When substitutional antimony in trigonal Se (space group P3$_{1}$21) (substitution level 1/27) is calculated with r2SCAN+rVV10 (remark: doubtful: it includes the strain energy of another functional's geometry), the substitution energy E$_{sub}$ is 0.21 eV. When a substitutional silicon impurity at the germanium site in GeC$_{7}$ (space group P$\bar{4}$3m) (substitution level 1/8) is calculated with r²SCAN, the substitution energy E$_{sub}$ is -2.32 eV. We ran LDA on O substituting for C (next to 5 Ta) in Ta3NbC4 (space group P-6m2) (1 in 16) (remark: doubtful: it includes the strain energy of another functional's geometry) and found that its substitution energy E$_{sub}$ is -2.41 eV. We ran PET-MAD-S 1.6 (machine-learned potential) on a substitutional gallium impurity at the zinc site (site 1 of 5) in Zn$_{5}$Se$_{2}$Te$_{3}$ (space group Cm) (substitution level 1/15) and found that its substitution energy E$_{sub}$ is 0.58 eV. When S substituting for As in Al2PAs (space group R3m) (1 in 7) is calculated with PBEsol (remark: doubtful: it includes the strain energy of another functional's geometry), the substitution energy E$_{sub}$ is -0.17 eV. When a substitutional lead impurity at the gallium site (site 1 of 2) in defect chalcopyrite ZnGa$_{2}$Te$_{4}$ (space group I$\bar{4}$) (substitution level 1/10) is calculated with LAK (remark: doubtful: it includes the strain energy of another functional's geometry), the substitution energy E$_{sub}$ is 1.16 eV. When a substitutional cadmium impurity at the lithium site in CsLi$_{2}$Cl$_{3}$ (space group Cmcm) (substitution level 1/8) is calculated with PBEsol, the substitution energy E$_{sub}$ is 3.58 eV. We ran MACE-MPA-0 (machine-learned potential) on a substitutional copper impurity at the magnesium site (site 1 of 4) in Mg$_{4}$GeSiO$_{8}$ (space group Ima2) (substitution level 1/8) and found that its substitution energy E$_{sub}$ is 4.93 eV. We ran r²SCAN on N substituting for O (site 1 of 2) in Na2TaNbO6 (space group R3) (1 in 18) and found that its substitution energy E$_{sub}$ is 5.30 eV. When a substitutional lanthanum impurity at the strontium site in BaSrGa$_{3}$Al (space group P3m1) (substitution level 1/4) is calculated with vdW-DF (remark: doubtful: it includes the strain energy of another functional's geometry), the substitution energy E$_{sub}$ is -0.03 eV. We ran r²SCAN on P substituting for As in rock-salt YAs (space group Fm-3m) (1 in 16) and found that its substitution energy E$_{sub}$ is -0.05 eV. We ran r²SCAN on a substitutional arsenic impurity at the tellurium site in Hg$_{2}$STe (space group R3m) (substitution level 1/7) and found that its substitution energy E$_{sub}$ is 0.80 eV.